| formula | space group | system | expt. | functional | remark | result |
|---|---|---|---|---|---|---|
| ordered CdS0.25Se0.5Te0.25 | P4/mmm, no. 123 | - | - | DFT-r2SCAN | - | ρ 6.710 g/cm³; mean nearest-neighbour (NN) spacing 2.744 angstrom; unit cell dimension a 4.072 angstrom; lattice parameter c 11.45 angstrom; mean Cd-site bond distance (CN = 6) 2.875 angstrom |
| Y4ZnGe3 | P4/mmm, no. 123 | - | - | PET-OMat-S (machine-learned potential) | - | bulk modulus K 66 GPa |
| Y3GaO6 | R3, no. 146 | - | - | DFT-r2SCAN | - | conduction-band effective mass 0.47 m0 |
| wurtzite InN | P63mc | - | band gap = 0.7 eV (300 K, direct) | DFT-HSE06 | - | calculated energy band gap 0.71 eV |
| AlVO4 | F-43m, no. 216 | - | - | CHGNet 0.3.0 (machine-learned potential) | - | G_Hill 14.70 GPa; Young's modulus (Voigt–Reuss–Hill average) 41.56 GPa; stiffness matrix element C11 92.31 GPa; stiffness matrix element C12 74.33 GPa; stiffness matrix element C44 20.43 GPa; νH 0.414 |
| AcSBr | P4/nmm, no. 129 | +1.2% [001] uniaxial strain | - | DFT-r2SCAN | - | lowest zone-center optical phonon frequency (negative if imaginary) 60.13 cm-1; one-third of the trace of the high-frequency dielectric tensor 4.397; direction-averaged n(0) 2.097; optical anisotropy Δn (ne − no) -0.081 |
| ordered LaAl0.25Ga0.75 | Cm, no. 8 | biaxially strained by -2% in the (001) plane | - | vdW-DF3-opt1 | - | calculated energy band gap 0.00 eV |
| ordered Nb3Te0.5Se0.5 | Pm-3, no. 200 | - | - | DFT-r2SCAN | - | cell volume per atom 17.7 Å3/atom |
| FeCo4Ga3 | P4/mmm, no. 123 | - | - | DFT-PBEsol | - | lowest zone-center optical phonon frequency (negative if imaginary) 102.8 cm-1 |
| NbAu5 | Cmmm, no. 65 | -0.8% [001] uniaxial strain | - | r2SCAN+D3(BJ) | - | calculated energy band gap 0.00 eV |
| Cs2RuBrCl5 | I4mm, no. 107 | - | - | DFT (LDA) | - | density of electronic states g(E) within roughly 0.4 eV on either side of the Fermi level 0.493 states/eV per atom; DOS spin polarization near EF -80.20 %; maximum site-projected spin moment 1.399 μB |
| RhPt2Al2 | C2/m, no. 12 | - | - | rev-vdW-DF2 | - | calculated energy band gap 0.00 eV |
| CaCu | Cmcm, no. 63 | at the lattice parameters of SrCu | - | DFT-HSE06 | - | density of electronic states g(E) within roughly 0.2 eV on either side of the Fermi level 0.458 states/eV per atom; average vF 6.336 10⁵ m/s |
| Fe2In3 | P-3m1, no. 164 | - | - | DFT-PBEsol | - | lowest zone-center optical phonon frequency (negative if imaginary) 82.97 cm-1 |
| CaGaPO | P3m1, no. 156 | - | - | B1WC | - | calculated lowest direct bandgap 3.240 eV |
| D022 NbAl3 | I4/mmm | - | - | optB88-vdW | - | lowest zone-center optical phonon frequency (negative if imaginary) 154.3 cm-1 |
| Cs2RbWBr6 | Fm-3m, no. 225 | - | - | PET-MAD-S 1.6 (machine-learned potential) | - | bulk modulus K 17 GPa |
| stannite-type Cu2ZnGeTe4 | - | - | - | DFT-r2SCAN | without LO-TO splitting | highest optical phonon frequency at Γ 223 cm-1 |
| PdIrGeSi | Cmmm | - | - | optPBE-vdW | - | density of electronic states g(E) within roughly 0.2 eV on either side of the Fermi level 0.386 states/eV per atom |
| Sc4Al3 | P6/mmm, no. 191 | - | - | DFT-HSE06 | - | E_form -0.36 eV/atom |
| Nb3Au | Pm-3n | - | - | BEEF-vdW | - | E_form -0.05 eV/atom |
| TaMo8 | I4/mmm | +2.25% shear strain between [001] and [100] | - | MACE-MPA-0 (machine-learned potential) | - | lowest zone-center optical phonon frequency (negative if imaginary) 125.9 cm-1 |
| BaIn2 | P63/mmc, no. 194 | - | - | TM | - | E_form -0.50 eV/atom |
| In3Al2P4Sb | R3m | - | - | DFT-r2SCAN | without LO-TO splitting | highest optical phonon frequency at Γ 436 cm-1 |